Calculated properties

cubic K₂AgRhCl₆ (space group Fm-3m, no. 225)
functional: PET-OMAD-S (machine-learned potential)
VRH shear modulus G: 11.64 GPa
isotropic Young's modulus in the Voigt–Reuss–Hill (VRH) scheme: 31.73 GPa
elastic stiffness constant C11: 64.70 GPa
elastic stiffness constant C12: 25.86 GPa
elastic stiffness constant C44: 8.15 GPa
ν_VRH: 0.364

BSe (space group Fm-3m)
functional: DFT (LDA)
volume per atom: 12.4 A^3/atom

hexagonal Hg₂NCl (space group P6₃/mmc, no. 194)
functional: DFT-PBEsol
me*: 0.35 m₀

cubic nickel germanide (NiGe) (space group P2₁3, no. 198), -1% uniaxial strain along [111]
functional: DFT-PBEsol
remark: doubtful: the average over energy may be far from the value at the Fermi level itself, and can even change the other way
D(E) averaged from about 0.2 eV below to about 0.2 eV above EF: 0.409 states/eV per atom

orthorhombic B₄BiAsSb₂ (space group Amm2, no. 38), +1.6% biaxial strain in the (001) plane, other dimensions held
functional: WC
computed energy gap: 0.34 eV

Ir3SiO8 (space group Immm)
functional: DFT (LDA)
D(E) averaged from about 0.4 eV below to about 0.4 eV above EF: 0.394 states/eV per atom

IrPdGe (space group P4/nmm), -1% biaxial strain in the (100) plane
functional: DFT-r2SCAN
lattice parameter c: 6.185 Å
density: 13.12 g/cc
avg. NN distance rNN: 2.400 Å
shortest Ir–X distance (X in the first shell): 2.455 Å
maximum distance from Ir to its first-shell neighbors: 3.041 Å
strain component in the direction normal to (100): 1.177 %

Nb2MoPt (space group P4/mmm)
functional: PET-MAD-S 1.6 (machine-learned potential)
volume per atom: 16.7 A^3/atom